{"compound": "Ni2Pd", "space_group": "P-6m2, #187", "method": "SevenNet-l3i5 (machine-learned potential)", "volume [Å³/atom]": 13}